rev-vdW-DF2 run on NaIn2GaI4 (P2/m) (remark: doubtful: it includes the strain energy of another functional's geometry) finished: E_f = -0.88 eV per atom
DFT-LDA run on Ca3MoO6 (R-3) (remark: doubtful: it includes the strain energy of another functional's geometry) finished: E_f = -3.14 eV per atom